Task: estimate the r2SCAN + SOC result for holes in AgInSe2 in Pna21 (remark: The undoped crystal's own electrons and holes change the coefficient by 10 μV/K or more up to 10¹⁸ per cm³ at 600 K and up to 10¹⁹ at 900 K, and the second set's often at heavier doping and lower temperature too. Those values, of which some even have their sign reversed, hang on the gap, and on giving electrons and holes the same relaxation time. r2SCAN usually makes a gap too narrow. HSE06 gives these bands a gap of 0.99 eV).
Answer: Seebeck coefficient at 900 K and a carrier concentration of 1e+18 cm⁻³ -190 μV K⁻¹, Seebeck coefficient at 900 K and a carrier concentration of 1e+19 cm⁻³ 345 μV K⁻¹, Seebeck coefficient at 900 K and a carrier concentration of 1e+20 cm⁻³ 290 μV K⁻¹ and Seebeck coefficient at 900 K and a carrier concentration of 1e+21 cm⁻³ 132 μV K⁻¹